{"compound": "Mo3ReS5Se3", "space_group": "Pm", "method": "GFN1-xTB (tight binding)", "remark": "doubtful: it relaxed to a cell whose proportions differ from the given one's by over 8%", "mean density of states in a window of roughly ±0.4 eV centred on EF [states/eV per atom]": 0.275}
{"compound": "MoTaW", "space_group": "Fmm2, #42", "system": "(100) facet, 4.7 Å thick film", "method": "EAM (force field)", "surface formation energy [J/m²]": 2.62}
{"compound": "MoSnSi", "space_group": "P3212", "system": "(0001) surface, 4.7 Å film", "method": "PBEsol", "surface formation energy [J/m²]": 1.31}
{"compound": "Hg4Cd4Se4TeS3", "space_group": "Imm2", "method": "PBE", "ΔE_mix vs. Pmm2 HgCdSeTe and Pmm2 HgCdSeS [meV atom⁻¹]": 9.164}